compound  system  method  remark  result
thermal ALD of Al3Ti on Al-terminated Al3Ti(110) from TiCpCl3, then Al(CH3CH(CH2)CH3)3  doses: 10 Pa for 2 s then 100 Pa for 10 s, with 5 s purges  a mean-field microkinetic model on optB88-vdW//rev-vdW-DF2 (worse than guessing on published processes)  this model missed its lab check; the model has no sink for the precursor's carbon, so any that stays limits growth; no growth of Al3Ti, with solid C favoured; that may be false, as this functional puts deposition too far uphill; the co-reactant alone keeps depositing its own metal  net Al growth per cycle (200 °C) 0.00 atoms/nm²; net Ti growth per cycle (200 °C) 0.00 atoms/nm²; net Al growth per cycle (400 °C) 0.00 atoms/nm²; net Ti growth per cycle (400 °C) 0.00 atoms/nm²
thermal ALD of TiAl on Al-terminated γ-TiAl(110) from Ti(CH3CH(CH3)O)4, then AlI3, then H2  doses: 10 Pa for 2 s then 100 Pa for 10 s then 100 Pa for 10 s, with 5 s purges  a mean-field microkinetic model on r2SCAN+rVV10//rev-vdW-DF2 (worse than guessing on published processes)  this model missed its lab check; the model has no sink for the precursor's carbon, so any that stays limits growth; saturation is unsure, as dense layers rebuild the surface; the slab's lower magnetic state isn't used; etching, with solid Al2O3 favoured; that may be false, as this functional puts deposition too far uphill  net Al growth per cycle (400 °C) -0.46 atoms/nm²; net Ti growth per cycle (400 °C) -0.46 atoms/nm²
thermal ALD of RuAl on Al-terminated RuAl(100) from [RuCl2(CO)3]2, then AlH(CH3)2  doses: 10 Pa for 2 s then 100 Pa for 10 s, with 5 s purges  a mean-field microkinetic model on rev-vdW-DF2 (worse than guessing on published processes)  this model missed its lab check; growth from the precursor alone may be false; the model has no sink for the precursor's carbon, so any that stays limits growth; some by-products' volatility is assumed; unlimited, CVD-like growth from an endless supply of gas, off the film's composition, with solid C favoured; the co-reactant alone keeps depositing its own metal  net Al growth per cycle (400 °C) 1800 atoms/nm²; net Ru growth per cycle (400 °C) 0.16 atoms/nm²
thermal ALD of CuAl2 on Al-terminated θ-CuAl2(001) from Cu(P(CH3)3)Cp, then AlH(CH3)2  doses: 10 Pa for 2 s then 100 Pa for 10 s, with 5 s purges  a mean-field microkinetic model on RPBE//rev-vdW-DF2 (worse than guessing on published processes)  this model missed its lab check; the precursor already loosens a ligand as it lands; the model has no sink for the precursor's carbon, so any that stays limits growth; saturation is unsure, as dense layers rebuild the surface; growth, off the film's composition; the amount may depend on the film's assumed reach; the co-reactant alone keeps depositing its own metal  net Al growth per cycle (100 °C) 11 atoms/nm²; net Cu growth per cycle (100 °C) 8.5 atoms/nm²